Crystal, Symmetry, Case, Theory, Remark, Result
"diamond(111), with one H on each top C atom, after replacing 9.1 H per nm² by F", -, "removal of one surface atom as CF4(g), surface area of 0.88 nm² per cell", r²SCAN+rVV10, not checked against measurements; an upper bound; its electronic state is in doubt, "removal energy (at the easiest site found, with any ligands taken from the surface) 8.70 eV"
anatase TiO2, I41/amd, "N on O's site, net spin 2 μB at charge +3 and 1 μB at charge +2, in a metastable form at charge +2", DD-r²SCAN, one charge is never the lowest (negative U); such values missed their lab check, "relaxation energy (charge +3, from the geometry of charge +2) 1.40 eV; relaxation energy (charge +2, from the geometry of charge +3) 1.47 eV"
rutile TiO2 with 1 Ti replaced by Mg and 1 oxygen vacancy in a supercell of 8 formula units, -, "fully strained (110) epilayer on SnO2, lowest-energy configuration sampled, SG P1, axes as in ideal rutile, a ≤ b", GGA-PBEsol, not checked against measurements; for one orientation of the dopants; the film keeps a shear from its dopants' order, lattice constant a 4.595 Å; lattice constant b 4.605 Å; lattice constant c 3.212 Å
interstitial O near the interface of amorphous HfO2 on monolayer MoS2, -, "3.7 Å into the amorphous HfO2 from interface 2, bonded to 1 Hf + 1 O at charge +1, bonded to 3 Hf at charge -2", HSE06+D3(BJ), one site in one model; the defect moves or rebonds away from this site; not converged with the cell's size; its depth differs with its charge; this method missed its lab check, effective correlation energy U (charge 0) 2.24 eV; effective correlation energy U (charge -1) -1.31 eV
amorphous 5:1:3 indium-gallium-zinc oxide, -, "In atom (bonded to 6 O; 3.36 Å from the defect) at an O vacancy (charge +2; the missing O was bonded to 1 In, 1 Ga and 1 Zn; nearest metals Ga at 1.8 Å, Zn at 2.1 Å, In at 2.4 Å, Zn at 3.3 Å and In at 3.4 Å)", r²SCAN, "not checked against measurements; a learned potential made the glass; without the cell's charged background, about 0.2 eV higher per unit of positive charge; with the core hole its sign may differ", initial-state In 1s binding-energy shift (relative to its element's mean in the defect-free film) -0.32 eV; initial-state In 1s binding-energy shift (relative to the same atom without the defect) -0.07 eV
unpassivated Ta(110) surface, -, "reaction NH2* → NH* + H* (ligand's decomposition on a metal; following NH3 → NH2* + H), A = 1.23 nm² per surface cell", r²SCAN+rVV10, -, Bader charge of the reacting N atom at the transition state -1.37 e; Bader charge of the reacting H atom at the transition state 0.00 e
monoclinic ZrO2, -, "Ge_{Zr}-V_{O} associate, charge +1, spin 1/2, on the O site with 3 Zr at a mean 2.09 Å, about C1 symmetry, nucleus: Ge with 4 O at 1.82 to 2.09 Å, part of the defect and with the most spin", PBEsol on HSE06 geometries, this charge is never the stable one, quadrupole coupling eQVzz/h of ⁷³Ge 19.8 MHz; net spin on the atom (in its Voronoi cell) 0.415 electrons
aqueous [Sn(C2H8NO)2(OH)2]²⁺, -, "distorted seesaw, singlet, ligand bound by 2 alcohol OH, protonated at amine N ×2 and coordinated alcohol O ×2; ligand, in any protonation state: ethanolamine", ωB97M-V/SMD//B3LYP-D4 with no outer waters, -, lowest Wiberg bond order from Sn to the ligand's alcohol OH 0.19; highest Wiberg bond order from Sn to the ligand's alcohol OH 0.20; Wiberg bond order from Sn to hydroxide 0.58
Ga diffusion in bulk hcp Ru, -, -, GGA-PBEsol, the same calculation in r2SCAN missed its lab check, activation energy including any defect formation 4.93 eV
bare TiN (100) substrate, -, "C atom (in C2H6Ga; bonded to 3 H and Ga; one of 2 alike) of the adsorbed product of the step GaMe3 → GaMe2* + Me*, θ = 0.86 nm⁻²", RPBE ΔSCF on r²SCAN+rVV10 geometries, not checked against measurements; the program warned about the relaxation's electronic state; the product may have lower forms, "core-level C 1s binding-energy shift (relative to C bonded to 3 H and Ga in gaseous GaMe3, after adding the adsorbate-free surface's work function) -2.87 eV"
HBr adsorbed on low-cristobalite SiO2(101) with a surface NH2 density of 4.9 nm⁻², -, "coverage 0.61 per nm², reacted: split into Br (unbound) and H (on N), 1 Br-H bond opened", RPBE-D3//r²SCAN+rVV10, "not checked against measurements; the surface is metastable, as it has a lower form; other products may be lower", reactive adsorption energy from the gas (negative if exothermic) -0.88 eV
Zn2SnO4 (P4122) with Mo on 12.5% of the Zn sites (3.1×10²¹ cm⁻³), -, "periodic array of neutral dopants, site beside 6 O, at the undoped r2SCAN lattice, no spin-orbit coupling", HSE06 on r²SCAN geometries, not checked against measurements, Fermi level above the conduction band edge (undoped host with as many electrons in rigid bands) 1.938 eV; density of states at the Fermi level (undoped host with as many electrons in rigid bands) 3.4e+21 per eV per cm³
Ni3Si, Pm-3m, migration of the Cr interstitial, RPBE on r²SCAN geometries, not checked against measurements, "migration barrier (within the (001) plane) 0.71 eV; migration barrier (in all three dimensions) 1.30 eV; solution energy at the highest saddle (against bulk Cr) 4.48 eV; energy of the true interstitial above the lowest form, where it takes a host atom's site 0.61 eV; migration barrier as a true interstitial, never resting on a host atom's site 0.76 eV"
amorphous 1:4:1 indium-gallium-zinc oxide, -, metal with a share of the trapped electrons at an O vacancy holding one H (charge -1; with two electrons trapped on metals), HSE06 ΔSCF on r²SCAN geometries, "not checked against measurements; a learned potential made the glass; without the cell's charged background, about 0.2 eV higher per unit of positive charge; some sites may ionize in a larger cell; some sites include a lasting rearrangement of the glass; most sites are probably less stable than at charge +1", "core-level Zn 2p binding-energy shift (relative to its element's mean in the defect-free film, highest of 4 sites where that is Zn) 0.39 eV"
MoC, P-6m2, "Zn on Mo's site, rich limits set by the pure elements or spontaneous vacancies, ignoring other compounds", PBEsol on r²SCAN geometries, not checked against measurements, "solution energy (Mo-rich, Zn from bulk Zn) 4.28 eV; solution energy (C-rich, Zn from bulk Zn) 3.83 eV"
Os, P63/mmc, "free-standing 1.08 nm thick (0001) film, 5 atomic layers, with 7.7 O atoms/nm² adsorbed in an ordered layer on the top face, 300 K, current along [1-100]", PBEsol + non-self-consistent spin-orbit coupling on rescaled r²SCAN geometries, not checked against measurements, ballistic conductance per width (Fermi level shifted by -0.2 eV) 15.3 G₀/nm; ballistic conductance per width (Fermi level shifted by -0.1 eV) 16.1 G₀/nm; ballistic conductance per width (Fermi level shifted by +0.1 eV) 16.2 G₀/nm; ballistic conductance per width (Fermi level shifted by +0.2 eV) 16.6 G₀/nm